Calculated properties

formula & symmetry & case & lab value & functional & result \\
\hline
Na4Sn & No. 87 & - & - & linear response in PBEsol, with spin-orbit coupling & λ with SOC 0.17 \\
Ho3Pd3Ga8 & No. 71 & (100) facet & - & r2SCAN meta-GGA & electron work function 4.18 eV \\
Ni5Si & No. 65 & (151) facet & - & r2SCAN meta-GGA & surface energy 2.30 J/m2 \\
SrPrCoO4 & I4mm & - & - & r2SCAN+U & crystal density 6.65 g/cc; ΔE vs. competing phases -23 meV per atom \\
lead metasilicate (PbSiO3) & No. 148 & - & - & AMSET without the carriers' screening of phonons (r2SCAN's bands fitted to HSE06's, with spin-orbit coupling) & μh (AMSET, 900 K) 9 cm²/Vs; maximum p-type power factor at 900 K from AMSET 2.8 μW/(cm K²); S (AMSET, p = 10¹⁹ cm⁻³, T = 900 K) 331 uV/K; p-type zT_max at 900 K for an assumed κ_lat 0.21; AMSET hole mobility along the second-best axis at 900 K 8 cm²/Vs; intrinsic hole–polar-phonon scattering rate at 900 K 346.4 per ps \\
CdI2-type hafnium ditelluride & - & - & - & Meep, on r2SCAN+D4 & WGP ER (λ = 193 nm) 23.4 dB; transmittance of the wire-grid polariser at a wavelength of 193 nm 29 % \\
ordered In0.75Al0.25P & No. 121 & - & - & r2SCAN meta-GGA & ΔHf -0.47 eV per atom \\
Sr12Al14O33 & P1 & - & - & PBE0 & ΔHf -3.13 eV per atom \\
Zr3S4 & No. 65 & (201) facet & - & r2SCAN meta-GGA & electron work function 3.58 eV \\
SrNiSi3 & No. 107 & - & - & linear response in r2SCAN & electron-phonon coupling strength from r²SCAN with any correction for spin-orbit interaction 0.43 \\
Bi3Mo2SbO12 & P1 & - & - & r2SCAN, without spin-orbit coupling, over all directions & electron band mass 1.52 m0 \\
PbMn2O6 & No. 162 & temperature: 300, mass of: Pb, mass: 55.0 & - & Boltzmann equation in r2SCAN+U, with Pb's mass set to 55 & mean relative phonon linewidth at 300 K (BTE, r2SCAN+U, one element's mass changed) 0.80 %; relative coherence contribution to the lattice thermal conductivity at 300 K (BTE, r2SCAN+U, mass of one element modified) 1.00 %; proportion of heat-carrying phonon scattering caused by 4-phonon interactions at 300 K (Peierls-Boltzmann equation, r2SCAN with a Hubbard U correction, one element assigned a different mass) 3.0 %; κ-weighted median phonon MFP at 300 K with mass substitution on one element (Boltzmann transport, r2SCAN with Hubbard U) 64.3 nm \\
chalcopyrite copper aluminum disulfide & - & - & - & r2SCAN meta-GGA & r2SCAN electronic dielectric constant 6.01 \\
SrBiSb & No. 11 & - & - & r2SCAN+rVV10 & modulus of elasticity in shear 20 GPa; elastic modulus (E) 50 GPa \\
4H-BaSrMn2O6 & - & - & - & Boltzmann equation in r2SCAN+U & wave-like tunneling fraction of the lattice thermal conductivity at 300 K from the Boltzmann transport equation with r2SCAN+U 8.81 %; average phonon linewidth-to-frequency ratio at 300 K from the Boltzmann transport equation with r2SCAN+U 2.04 % \\
rock-salt indium nitride & - & - & - & strained cells' levels (r2SCAN, without spin-orbit coupling) & conduction-band deformation potential 7.1 eV \\
La2GeP & Cmcm & - & - & Boltzmann equation in r2SCAN & coherence fraction κC/(κP + κC) at 300 K from r2SCAN BTE calculations 2.03 %; mean relative phonon linewidth at 300 K (BTE, r2SCAN) 1.88 % \\
chalcopyrite zinc tin arsenide & - & temperature: 300 & - & derived from AMSET without the carriers' screening of phonons (r2SCAN's bands fitted to HSE06's, with spin-orbit coupling), and from the phonons' Boltzmann equation (r2SCAN) & maximum figure of merit zT under electron doping at 300 K based on the computed lattice thermal conductivity 0.0189 \\
Ag2HgSnTeSe3 & No. 8 & - & - & r2SCANh & theoretical direct gap Eg^dir 0.31 eV; crystal density 6.36 g/cc; ΔE vs. competing phases 9 meV per atom \\
Y2RuGa4Ge2 & No. 139 & - & - & r2SCAN meta-GGA & magnetic moment per atom 0.00 μB per atom \\
Ta3NbB & No. 63 & (131) facet & - & r2SCAN+rVV10 & electron work function 4.35 eV \\
half-Heusler LiBeAs & - & (110) facet & - & r2SCAN meta-GGA & surface energy 0.52 J/m2 \\
Ti2InC MAX phase & - & - & resistivity 20 μΩ cm (300 K) & DFT (PBEsol) & electrical resistivity at 300 K 11.3 μΩ·cm \\
Lu3Sc & No. 194 & - & - & r2SCAN meta-GGA & incompressibility 50 GPa \\